DFT results

When CsMg3CdSb3 (space group Pmm2) is calculated with MACE-MPA-0 (machine-learned potential), the mean atomic volume is 33 Å^3/atom.
We ran GAM on NaCl-type radium oxide and found that its Voigt–Reuss–Hill shear modulus is 29.99 GPa, its E_VRH is 76.60 GPa, its stiffness matrix element C11 is 92.06 GPa, its stiffness matrix element C12 is 39.90 GPa and its stiffness matrix element C44 is 32.92 GPa.
We ran PET-OMat-S (machine-learned potential) on Co7Sn (space group Fm-3m) and found that its bulk modulus K is 159 GPa.
We ran r2SCAN on Hg₈S₆TeSe (space group No. 6) (remark: doubtful: two programs disagree under PBEsol) and found that its enthalpy of formation is -0.2 eV/atom.
We ran HSE06 on Cs₂NaCoC₆N₆ (space group No. 225) (remark: doubtful: two programs disagree under PBEsol) and found that its effective mass of electrons is 4.44 m0.
When Eu2CN2Cl2 (space group C2/m) is calculated with r2SCAN, the maximum atom-resolved spin moment is 6.585 μB.
When Rb₂CaSn₂Se₄ (space group No. 12) is calculated with SG4, the effective mass of electrons is 0.31 m0.
We ran PBEsol on Ba₆Ni₅O₁₅ (space group No. 155) and found that its mean atomic volume is 14 Å^3/atom.
When Zr2MoGe2 (space group P4/mbm) is calculated with PET-OMAD-S (machine-learned potential), the enthalpy of formation is -0.8 eV/atom.
We ran LDA on Ca₂Ir₂Al (space group No. 71) (remark: doubtful: it includes the strain energy of another functional's geometry) and found that its enthalpy of formation is -0.6 eV/atom.
When Cu2CdSiSe3Te (space group Cm) is calculated with MACE-MPA-0 (machine-learned potential), the enthalpy of formation is -0.3 eV/atom.
When CdHg₂ZnTe₄ (space group No. 115) is calculated with PBEsol, the stiffness matrix element C44 is 21.73 GPa, the Poisson's ratio from the Hill-averaged bulk and shear moduli is 0.340, the polycrystalline longitudinal sound velocity is 3.042 km/s, the speed of sound (shear waves, polycrystal) is 1.497 km/s and the Debye temperature from elastic constants is 156.5 K.
We ran PBEsol on BeMg₃S₂Te₂ (space group No. 160) and found that its stiffness matrix element C13 is 31.90 GPa, its stiffness matrix element C33 is 91.58 GPa, its stiffness matrix element C44 is 11.69 GPa, its Poisson's ratio from the Hill-averaged bulk and shear moduli is 0.345, its polycrystalline longitudinal sound velocity is 4.674 km/s and its speed of sound (shear waves, polycrystal) is 2.276 km/s.
We ran vdW-DF3-opt2 on Ag₂NiAl₄ (space group No. 166) and found that its DOS within ~0.2 eV of EF is 0.284 states/eV per atom.
We ran PBEsol on Nb₃Se₄ (space group No. 176) and found that its enthalpy of formation is -0.9 eV/atom.
We ran SevenNet-l3i5 (machine-learned potential) on PtCo₅Al₆ (space group No. 65) and found that its bulk modulus K is 187 GPa.
We ran LDA on InGaB₂N₄ (space group No. 121) and found that its effective mass of electrons is 0.30 m0.
We ran optPBE-vdW on cubic Laves phase YCo2 (space group Fd-3m) (remark: doubtful: the cell isn't fully relaxed) and found that its magnetic moment per atom is 0.6 μB/atom. In experiments on YCo2 (amorphous), the saturation moment per atom is 1.07 μB (per Co atom, extrapolated to 0 K).
When NbWCoCu (space group No. 25) is calculated with RPA@r2SCAN, the enthalpy of formation is 0.2 eV/atom.
We ran PBEsol on Ag2InBi2 (space group P21/m) and found that its enthalpy of formation is 0.1 eV/atom.
When lithium hexafluorostannate (space group No. 162) is calculated with PBEsol, the Voigt–Reuss–Hill shear modulus is 38.07 GPa, the E_VRH is 94.80 GPa, the stiffness matrix element C11 is 101.8 GPa, the stiffness matrix element C12 is 31.95 GPa and the stiffness matrix element C13 is 44.59 GPa.
When FeCo₈ (space group No. 139) (+1% [100] uniaxial strain) is calculated with PBEsol, the mean atomic volume is 11 Å^3/atom.
When Ti₃SiGe (space group No. 63) is calculated with LDA, the theoretical band gap Eg is 0.0 eV.
We ran HLE17 on InGa₅Te₃Se₃ (space group No. 8) and found that its theoretical direct gap Eg,dir is 1.490 eV.